| crystal | symmetry | functional | remark | mixing energy relative to MoZr$_{2}$N and TiZr$_{2}$N in the Immm structure [meV/atom] |
|---|---|---|---|---|
| monoclinic Mo1 N3 Ti2 Zr6 | C2/m | LDA | doubtful: it includes the strain energy of another functional's geometry | -15.84 |